{"formula": "[BiF(H2O)7]2+ in water", "case": "snub disphenoid, spin singlet", "xc": "ωB97M-V/SMD//B3LYP-D4 with no outer waters", "Bi–F Wiberg BO": 0.47, "lowest Bi–H2O bond order (Wiberg)": 0.14, "greatest Bi–Ow Wiberg index among the water ligands": 0.23}